Mg4As2O9 (space group P-3) (P-3 order with 25% unlike pairs) was studied in r²SCAN (remark: doubtful: it includes the strain energy of another functional's geometry), where its energy relative to the P-3c1 ordering with 50% unlike pairs equals 379.3 meV per atom.